We ran HSE06 on calcium zirconate (CaZrO3) [P4/mbm] and found that its calculated minimum direct band gap is 4.949 eV and its median optical transition energy is 10.19 eV.
We ran BEEF-vdW on MgHg3Se4 [Pc] (-1% uniaxial deformation along [001]) and found that its total energy per atom referenced to zero strain is 0.306 meV/atom and its stress along the uniaxial loading direction (positive for tension) is -0.327 GPa.
When RbKMoCl4Br2 [C2] (-1.2% uniaxial strain along [001]) is calculated with r2SCAN, the longest Rb bond length in the first coordination shell is 3.815 Å and the average strain perpendicular to the loading direction is 0.399 %.
We ran rVV10 on SiO2 [P-3m1] and found that its c33 is 46.34 GPa, its c44 is 6.81 GPa and its ν_VRH is 0.248. When SiO2 (amorphous) is measured, the Poisson's ratio is 0.17.
When Cu5Fe [Cmmm] is calculated with r2SCAN (remark: doubtful: two programs disagree under PBEsol), the atomic volume is 11.7 A^3/atom.
When silicon monotelluride (SiTe) [Cmc2_1] (relaxed from Cmc2_1) is calculated with r2SCAN, the calculated minimum direct band gap is 0.732 eV.
When SnCd2S2Se [I4mm] is calculated with r2SCAN, the atomic volume is 22.6 A^3/atom.
When Ag5Al4 [Immm] (-2.4% biaxial strain parallel to (010)) is calculated with PBEsol, the calculated bandgap energy is 0.00 eV.
When Mg4PdPt2 [R-3m] is calculated with r2SCAN, the c33 is 142.3 GPa, the c44 is 39.55 GPa, the ν_VRH is 0.318, the isotropic aggregate VP is 4.302 km s⁻¹, the polycrystalline transverse sound velocity is 2.224 km s⁻¹ and the Debye characteristic temperature from elastic data is 285.6 K.
When tetragonal SFMO [I4/m] is calculated with PBEsol+DMFT, the maximum long-time d-shell magnetic moment in the paramagnetic phase is 4.695 μB and the maximum instantaneous local moment of a d shell is 4.726 μB.
We ran r2SCAN on Ag4In3Sn3 [P2/c] and found that its crystallographic density Dx is 7.907 g/cm^3, its ⟨dNN⟩ is 2.862 Å, its cell length a is 6.304 Å, its b lattice parameter is 9.483 Å, its c-axis length is 7.955 Å and its ∠(a, c) of the conventional cell is 90.59 °.
When CmO2 [Fm-3m] (-0.5% biaxial strain parallel to (111)) is calculated with PBEsol+U (remark: doubtful), the average DOS within approximately ±0.2 eV of the Fermi level is 0.570 states/eV per atom, the avg. Fermi velocity vF is 2.194 10⁵ m/s and the spin polarization P close to the Fermi level is 100 %.
When W3GaC2 [P6_3/mmc] is calculated with PET-OMAD-S (machine-learned potential), the bulk modulus K is 239 GPa.
When ScCuNiGe2 [I-4m2] is calculated with MACE-MPA-0 (machine-learned potential), the bulk modulus K is 119 GPa.
When ZrTiS6 [P-1] is calculated with LDA, the reciprocal of the direction-averaged inverse hole effective mass is 0.733 m_e.
When Zr2FeIr [P4/mmm] (spins up-up-down) is calculated with PBEsol, the ⟨dNN⟩ is 2.784 Å.
When CaPbCl4 [C2/m] is calculated with DD-RSH-CAM, the calculated minimum direct band gap is 5.928 eV.
We ran DD-RSH-CAM on Mg6TiO8 [Fm-3m] and found that its calculated minimum direct band gap is 7.987 eV and its median optical transition energy is 14.87 eV.
We ran DD-RSH-CAM on O3-NaScO2 ([0001]–[1-100] shear strain: +4.5%) and found that its calculated bandgap energy is 7.58 eV.
We ran mBEEF on iron antimonate (FeSbO4) [C2] and found that its magnetic moment is 0.00 Bohr magnetons per atom.
When SnNbPt2Se8 [P2/m] is calculated with rVV10, the min. optical phonon freq. at Γ (imag. as negative) is -88.17 cm-1.
When YSc3Pd8Cu4 [Immm] (+0.75% uniaxial deformation along [001]) is calculated with r2SCAN, the average DOS within approximately ±0.4 eV of the Fermi level is 0.302 states/eV per atom, the total energy per atom referenced to zero strain is 0.296 meV/atom and the stress along the uniaxial loading direction (positive for tension) is 0.951 GPa.
When MnNi2As [P4/mmm] is calculated with PBEsol, the E_form is -0.21 eV/atom.
When C10H10F6IN2P [C2/m] (-1% biaxial strain parallel to (100)) is calculated with HSE06+D3(BJ) (remark: doubtful), the reciprocal of the direction-averaged inverse hole effective mass is 1.624 m_e.
When zinc hexafluorozirconate (ZnZrF6) [R-3] is calculated with PBE0, the calculated minimum direct band gap is 9.556 eV.
When V2Bi5O12 [C2/m] (spins antiparallel between neighbouring (110) planes) is calculated with PBEsol, the magnetic moment is 0.05 Bohr magnetons per atom.
We ran PET-OMAD-S (machine-learned potential) on Hf2TiPd4Bi4 [Pm] (remark: without LO-TO splitting) and found that its highest-frequency Γ mode without LO–TO splitting is 207 cm-1.
We ran PET-OMat-S (machine-learned potential) on Cd3ZnSeTe3 [P3m1] and found that its Hill shear modulus is 15.13 GPa, its Hill Young's modulus EH is 40.08 GPa, its c11 is 58.37 GPa, its c12 is 30.22 GPa, its c13 is 23.65 GPa and its c33 is 70.72 GPa.
When ScAl3S4F4 [P3m1] is calculated with HSE06+D3, the bulk modulus K is 26 GPa.
We ran PBEsol on BaIn4Sb2 [C2/m] ([001]–[010] shear strain: +2.25%) and found that its average DOS within approximately ±0.2 eV of the Fermi level is 0.306 states/eV per atom, its total energy per atom referenced to zero strain is 1.050 meV/atom and its σ_shear is 0.478 GPa.
When InGaSeTe [P-6m2] is calculated with MACE-MPA-0+D3(BJ) (machine-learned potential), the bulk modulus K is 27 GPa.
We ran r2SCAN on Li6PO5I [F-43m] (remark: doubtful) and found that its reciprocal of the direction-averaged inverse hole effective mass is 3.499 m_e.